Crystal & Symmetry & System & Functional & Remark & Result \\
\hline
K3TaSe2Po2 & Fmm2 & I substituting for Po (IPo), 1 of 8 replaced & optB88-vdW & - & net spin moment of the cell 1 μB; largest spin moment on one atom 0.549 μB \\
strontium orthostannate & P4_2/ncm & Bi substituting for Sn (BiSn), 1 of 4 replaced & TM & doubtful & net spin moment of the cell 0.375 μB; largest spin moment on one atom 0.075 μB \\
AgTl2CrCl6 & C2/m & Mg substituting for Tl, 1 in 8 & SCAN0 & - & net spin moment of the cell 13 μB; largest spin moment on one atom 3.721 μB \\
lithium manganese tin selenide Li2MnSnSe4 & I-4 & neutral Se vacancy (VSe), cell size N_atoms = 32 & r²SCAN & - & net spin moment of the cell 0.000 μB; largest spin moment on one atom 4.436 μB \\
Ti-Mn-Ru-Al compound TiMnRuAl & F-43m & Co substituting for Mn (CoMn), 1 of 8 replaced & GGA-PBEsol & doubtful & net spin moment of the cell 13.53 μB \\
MgMoN2 & P63/mmc & Cr substituting for Mg, 1 in 8 & r²SCAN & - & net spin moment of the cell 4 μB; largest spin moment on one atom 3.022 μB \\
rock-salt PbSe & Fm-3m & Ti substituting for Pb, 1 in 16 & optB88-vdW & doubtful & net spin moment of the cell 0.000 μB; largest spin moment on one atom 0.004 μB \\
chalcopyrite cadmium germanium arsenide & - & Fe substituting for Ge (FeGe), 1 of 8 replaced & r²SCAN & - & net spin moment of the cell 4 μB; largest spin moment on one atom 3.317 μB \\
Ni3Ge & P63/mmc & neutral Ni-on-Ge antisite, 24-atom cell & HSE & doubtful & net spin moment of the cell 10.28 μB \\
Al3NP2 & P3m1 & neutral Al vacancy (VAl) (site 6 of 6), cell size N_atoms = 48 & LAK & doubtful: the moment doesn't fit the electron count, so bands are partly filled on this k-mesh & net spin moment of the cell 2.006 μB; largest spin moment on one atom 0.449 μB \\
Mg2CuAs2O8 & P-1 & neutral Cu-on-As antisite, 26-atom cell & r²SCAN & - & net spin moment of the cell 4 μB; largest spin moment on one atom 1.030 μB \\
Y3NO3 & R-3m & neutral Y vacancy (VY) (next to 2 N and 4 O), cell size N_atoms = 28 & r²SCAN & doubtful: the moment doesn't fit the electron count, so bands are partly filled on this k-mesh & net spin moment of the cell 2.472 μB; largest spin moment on one atom 0.722 μB \\
zirconium niobium molybdenum sulfide ZrNb2MoS8 & P3m1 & neutral S vacancy (VS) (site 6 of 8), cell size N_atoms = 36 & r²SCAN+rVV10 & doubtful & net spin moment of the cell 6.708 μB; largest spin moment on one atom 0.504 μB \\
HFeO2 & P1 & Co substituting for Fe (CoFe) (site 2 of 2), 1 of 16 replaced & r²SCAN+rVV10 & - & net spin moment of the cell 1 μB; largest spin moment on one atom 3.949 μB \\
RbBeCl3 & Cmc21 & neutral F interstitial, 30-atom cell & PBEsol+D3(BJ) & - & net spin moment of the cell 0.999 μB; largest spin moment on one atom 0.227 μB \\
strontium ruthenium gallium oxide Sr4RuGaO8 & Cmmm & neutral native Ga interstitial (Ga_i), cell size N_atoms = 28 & r²SCAN & not the ground state & net spin moment of the cell 3 μB; largest spin moment on one atom 1.115 μB \\
gallium antimonide-I & - & Ta substituting for Ga (TaGa), dopant: Ta, 6.25% & HSE & - & net spin moment of the cell 2 μB; largest spin moment on one atom 1.277 μB \\
potassium copper sulfide KCuS & P6_3/mmc & neutral Cu on the S site (CuS), cell size N_atoms = 24 & vdW-DF2 & doubtful & net spin moment of the cell 0.077 μB; largest spin moment on one atom 0.009 μB \\
indium aluminum phosphide In3Al5P8 & R3m & neutral P vacancy (VP) (site 6 of 8), cell size N_atoms = 48 & LDA & doubtful & net spin moment of the cell 0.500 μB; largest spin moment on one atom 0.135 μB \\
Sc6TeO12 & R-3 & Pb substituting for Sc, 1 in 12 & TASK & - & net spin moment of the cell 1 μB; largest spin moment on one atom 0.315 μB \\
BaMnS2O8 & P321 & neutral Mn interstitial, 36-atom cell & r²SCAN+rVV10 & - & net spin moment of the cell 18 μB; largest spin moment on one atom 4.170 μB \\
AgCuHgSnS4 & I-4 & Mn substituting for Cu (MnCu), 1 of 8 replaced & r²SCAN+rVV10 & doubtful: the moment doesn't fit the electron count, so bands are partly filled on this k-mesh & net spin moment of the cell 4.75 μB; largest spin moment on one atom 4.269 μB \\
titanite-type CaGe2O5 & C2/c & Co substituting for Ge (CoGe) (6-fold site), 1 of 8 replaced & BEEF-vdW & - & net spin moment of the cell 0.999 μB; largest spin moment on one atom 0.588 μB \\
Hf2ZrS4Se2 & P-3m1 & neutral native Zr interstitial (Zr_i), cell size N_atoms = 36 & M05-2X & doubtful & net spin moment of the cell 0.500 μB; largest spin moment on one atom 0.081 μB \\
In2PAs & I2_12_12_1 & Hg substituting for In (HgIn) (site 2 of 3), 1 of 16 replaced & r²SCAN+rVV10 & doubtful & net spin moment of the cell 0.088 μB; largest spin moment on one atom 0.021 μB \\
calcium magnesium oxide CaMg3O4 & Cmmm & Bi substituting for Ca (BiCa), 1 of 6 replaced & GGA-PBEsol & - & net spin moment of the cell 1 μB; largest spin moment on one atom 0.158 μB \\
pyrochlore indium disilicate & - & Li substituting for Si (LiSi), 1 of 8 replaced & HISS & - & net spin moment of the cell 3 μB; largest spin moment on one atom 0.492 μB \\
Na2PbMnBr6 & R3 & I substituting for Br (site 1 of 2), 1 in 18 & GGA-PBEsol & - & net spin moment of the cell 15 μB; largest spin moment on one atom 4.449 μB \\
Cs2TeCl4I2 & I4/mmm & neutral I on the Te site (ITe), cell size N_atoms = 36 & GGA-PBEsol & doubtful & net spin moment of the cell 0.500 μB; largest spin moment on one atom 0.146 μB \\
K2H2VOF5 & C2/c & neutral vanadium vacancy (Vac_V), cell size N_atoms = 44 & GGA-PBEsol & - & net spin moment of the cell 3 μB; largest spin moment on one atom 0.848 μB \\
Mg4IrPtSn2 & P-6m2 & Mn substituting for Ir, 1 in 4 & PBEsol+SOC & doubtful & net spin moment of the cell 2.339 μB \\
indium gallium aluminum nitride InGa2Al5N8 & Pmm2 & neutral N vacancy (VN) (site 2 of 6), cell size N_atoms = 32 & AM05 & doubtful & net spin moment of the cell 0.204 μB; largest spin moment on one atom 0.043 μB \\